Simulation summary

| formula | case | theory | remark | result |
|---|---|---|---|---|
| perovskite-phase KNbO<sub>3</sub> | (111) film at +2% biaxial strain, monoclinic Cm, pseudocubic axes named in order a ≤ b ≤ c | PBEsol | not checked against measurements | a-axis length 4.039 Å; b lattice parameter 4.047 Å; lattice parameter c 4.047 Å; cell volume divided by the number of formula units 66.11 Å³; mean bridging-anion bond angle between neighbouring octahedra 170.4 deg; maximum absolute deviation of the lattice angles α, β, γ from 90° 1.2 deg |
| GaN in the flat-layer P6_3/mmc-type hexagonal structure (planarity imposed), 33.3% of cation sites occupied by Gd | on a wurtzite-phase (0001) template at +3% epitaxial strain, single quasirandom Ga<sub>32</sub>Gd<sub>16</sub>N<sub>48</sub> supercell | r2SCAN+rVV10 | not checked against measurements | cell length a 3.506 Å; lattice constant c 5.001 Å |